Crystal  Space group  System  Method  Remark  Spin density integrated over the atom's Voronoi cell [electrons]
HfO2  Pca21  N on O's site next to Sc on Hf's site, charge +1, spin 1/2, on the O site with 3 Hf at a mean 2.10 Å, about C1 symmetry, nucleus: Sc with 6 O at 1.99 to 2.27 Å and 1 N at 2.08 Å, part of the defect, 2.08 Å from the atom with the most spin  DD-PBE0 on HSE06 geometries  the electron may be partly the host's own  0.002